Simulation summary

HSEsol predicts that Bi<sub>2</sub>O<sub>2</sub>Te [I4/mmm, #139] has a computed band gap E<sub>g</sub> of 0.28 eV. PBEsol gives SrNi<sub>2</sub>Ga<sub>2</sub> [P4/nmm, #129] (remark: without LO-TO splitting) an ω<sub>max</sub>(Γ) of 232 1/cm. PET-OMat-S (machine-learned potential) predicts that Y<sub>2</sub>Zr<sub>2</sub>Rh<sub>3</sub> [R-3m, #166] (-0.5% biaxial strain in the (0001) plane) has a strain energy per atom of 0.477 meV/atom and an average in-plane stress (tensile positive) of -0.712 GPa. PET-OMat-S+D3(BJ) (machine-learned potential) gives Sn3GeO8 [Pmmm] a volume of 11.7 A^3/atom. PBEsol predicts that CsRhS<sub>2</sub> [R3m, #160] has a C<sub>13</sub> of 40.29 GPa, a C<sub>33</sub> of 108.4 GPa, a C<sub>44</sub> of 31.16 GPa, an isotropic Poisson ratio (VRH) of 0.278, an isotropic aggregate V<sub>P</sub> of 4.589 km/s and a S-wave velocity of the polycrystalline material of 2.544 km/s. PET-OMat-S (machine-learned potential) gives Ag<sub>5</sub>Tl<sub>3</sub> [C2/m, #12] (remark: doubtful: it relaxed to a cell whose proportions differ from the given one's by over 8%) a volume of 21.8 A^3/atom. r2SCAN+D3(BJ)-ATM+SOC predicts that V<sub>5</sub>W<sub>2</sub> [R-3m, #166] has a N(E) within ~0.2 eV of E<sub>F</sub> of 1.178 states/eV per atom. r2SCAN gives Li<sub>2</sub>RuO<sub>3</sub> [C2/c, #15] (C2 order with 56% unlike pairs) a volume of 8.7 A^3/atom. r2SCAN predicts that MgIn2Se2Te2 [C2] (-2.4% biaxial strain in the (001) plane) has a volume of 31.6 A^3/atom. LDA (VWN) gives PdPt<sub>4</sub> [C2/m, #12] (at 4 GPa) a N(E) within ~0.2 eV of E<sub>F</sub> of 1.848 states/eV per atom. r2SCAN gives CdZnS<sub>2</sub> [P3m1, #156] a volume of 22.5 A^3/atom. AM05 gives Rb<sub>3</sub>NiH<sub>6</sub> [Fm-3m, #225] (remark: without LO-TO splitting) an ω<sub>max</sub>(Γ) of 1594 1/cm. rev-vdW-DF2 predicts that Zr<sub>3</sub>S<sub>2</sub>Te<sub>2</sub>Se<sub>2</sub> [P1, #1] (P1 order with 67% unlike pairs) has a N(E) within ~0.4 eV of E<sub>F</sub> of 0.182 states/eV per atom. HSE06+D3(BJ) gives C14H14N4O6 [P-1] (remark: doubtful: it includes the strain energy of another functional's geometry) a heat of formation of -0.39 eV/atom. WC predicts that vacancy-ordered double perovskite cesium hexachloroplatinate(IV) [Fm-3m, No. 225] has a harmonic average of the effective mass of holes over crystal directions of 3.266 m_0. r2SCAN+D3(BJ) gives alpha-O (started as C2/m) a cell parameter a of 5.755 angstrom, a b-axis length of 3.363 angstrom, a lattice parameter c of 4.315 angstrom, a theoretical density of 1.496 g/cm³, an avg. NN distance r<sub>NN</sub> of 1.206 angstrom and a cell angle beta (conventional cell) of 121.7 deg. When O (C2/m) is measured, the density is 1538 kg/m³ (α).